First-principles data

[PBEsol] OH-terminated α-cristobalite SiO₂(101) with 4.9 single Si-OH groups per nm², band of the Si-O stretch of OH bonded to Si (the higher in wavenumber of 2 such; one mode per cell) at the reacting site before the step Hf-O-H* + SiMe3(NMe2) → Hf-O-SiMe3* + HNMe2 (earlier: HfCl4 binds at O-H and loses Cl as HCl, then H2O replaces the grafted group's Cl with OH, releasing HCl (three times)), A_cell = 1.6 nm²: mean length of the stretching bonds = 1.625 Å
[r2SCAN+rVV10] bare copper (100) substrate, band of the Mo-Cl stretch of Cl bonded to Mo (one mode per cell) at the reacting site after the step MoO2Cl2 → MoO2Cl* + Cl*, A_cell = 1.0 nm² (remark: the product may have lower forms): mean length of the stretching bonds = 2.258 Å, Cartesian force constant between the bond's two atoms (along the bond) = 14.5 eV/Å²
[rev-vdW-DF2] m-HfO₂(1̄11) surface without adsorbates, band of the Hf-F stretch of F bonded to Hf and Mo (mixed with the Hf-F stretch of F bonded to two Hf; the 3rd highest in wavenumber of 3 such; one mode per cell) at the reacting site after the step MoF6 → MoF5* + F*, A_cell = 1.3 nm² (remark: other bonds also changed, which the equation doesn't show; the product may have lower forms): mean length of the stretching bonds = 2.104 Å
[r2SCAN+rVV10] (0001)-oriented β-Si₃N₄ with 6.0 NH₂ and 6.0 NH surface species per nm², band of the symmetric N-H stretch of weakly hydrogen-bonded NH2 bonded to Si (one mode per cell) at the reacting site before the step N-H* + B2H6 → N-B2H5* + H2, A_cell = 1.5 nm²: mean length of the stretching bonds = 1.011 Å, Cartesian force constant between the bond's two atoms (along the bond) = 41.9 eV/Å², hydrogen-bond length from H to N = 2.24 Å
[PBEsol] amorphous InGaZnO4 with 6.9 OH per nm², band of the symmetric Al-C stretch of CH3 bonded to Al (mixed with the rock of CH3 bonded to Al; one mode per cell) at the reacting site before the step O-H* + O-AlMe2* → (O)2AlMe* + CH4 (earlier: AlMe3 monomer binds at O-H and loses Me as CH4), 1.2 nm² cell (remark: one small patch, and a learned potential made the glass): mean length of the stretching bonds = 1.971 Å
[rev-vdW-DF2] otherwise clean Si(001)-2×1, band of the Si-Cl stretch of Cl bonded to Si (one mode per cell) at the reacting site before the step Cl* + H* → HCl(g) (at the two atoms of one dimer (Si-Cl and Si-H)), 2.4 nm² cell: mean length of the stretching bonds = 2.098 Å
[rev-vdW-DF2] bare ruthenium (0001) substrate, band of the W-F stretch of F bonded to Ru and W (the higher in wavenumber of 2 such; one mode per cell) at the reacting site before the step WF5* → WF4* + F* (earlier: WF6 dissociates at its bond to F), A_cell = 1.0 nm²: mean length of the stretching bonds = 2.038 Å
[r2SCAN+rVV10] H/Ge(111) at 1 ML coverage (one H atop each surface Ge), band of the Ge-H stretch of GeH bonded to three Ge (the higher in wavenumber of 2 such; 2 modes per cell) at the reacting site after the step Ge-H* + SiMe3(NMe2) → Ge-SiMe3* + HNMe2, A_cell = 1.2 nm² (remark: the product may have lower forms): mean length of the stretching bonds = 1.542 Å, Cartesian force constant between the bond's two atoms (along the bond) = 14.9 eV/Å²